crystal & symmetry & theory & average volume per atom [Å^3/atom] \\
\hline
BeZnSi2Sb4 & I-4 & HSE06 & 25.9 \\
SOBr$_2$ & No. 11 & rVV10 & 25.8 \\